Simulation summary

1. Sn2TaTe6 (C2/m): PET-OMat-S (machine-learned potential) (remark: doubtful: it includes the strain energy of another functional's geometry) E_f -0.2 eV atom⁻¹
2. PdS2Br6 (P-1): HSE06+D3 (remark: doubtful: it relaxed to a cell whose proportions differ from the given one's by over 8%) K0 9 GPa
3. Ti3Nb2Ru3 (Cmmm), [010]–[100] shear strain: +1.5%: DFT (PBEsol) electronic density of states near the Fermi level (within about 0.2 eV) 0.698 states/eV per atom, energy relative to the unstrained structure 0.726 meV per atom, τ 1.087 GPa
4. Hf2Ti2IrCu (P4/mmm), biaxially strained by -1.2% in the (001) plane: HSE06 hybrid DFT electronic density of states near the Fermi level (within about 0.2 eV) 0.353 states/eV per atom
5. InAlS2 (Cm): r2SCAN meta-GGA average distance from the S site to its 2 nearest neighbors 2.261 Å
6. ZrMoSi2C4 (P3m1), P3m1-ordered, unlike-pair fraction 20%: mBEEF (remark: doubtful: it includes the strain energy of another functional's geometry) ΔE relative to the P3m1 ordered structure (40% unlike pairs) -85.24 meV per atom
7. Al2Ti2O7 (C2/c), pressure: 12 GPa: rigid-ion Morse (force field) (remark: doubtful: it relaxed to a cell whose proportions differ from the given one's by over 8%) cell volume per atom 11 Å³ per atom
8. WGe2 (tungsten digermanide) (P6222): r2SCAN meta-GGA (remark: doubtful: the average over energy may be far from the value at the Fermi level itself, and can even change the other way) electronic density of states near the Fermi level (within about 0.2 eV) 0.243 states/eV per atom
9. Zr2Fe2GeSb (I-42d): DFT (PBEsol) cell volume per atom 18 Å³ per atom
10. InSnCrCl6 (P3), [1-100]–[11-20] shear strain: +4.5%: rVV10 (remark: doubtful) electron band mass 1.76 m0
11. BaSn2Te3 (P-3m1): HLE17 hole eff. mass (directional harmonic avg.) 0.329 m0
12. Zr2TiPtSe8 (P2/m), pressure: 4 GPa: HSE06+D3(BJ) calculated E_gap 0.0 eV